1. C on O's site near the interface of amorphous Al2O3 on bixbyite In2O3(001), 2.5 Å into the bixbyite In2O3 from interface 1: DFT-r2SCAN (remark: one site in one model; a metastable level in HSE06; includes a wider rearrangement of the stack; the same calculation in HSE06 missed its lab check) transition level above valence band of bixbyite In2O3 (+3/+2) 0.36 eV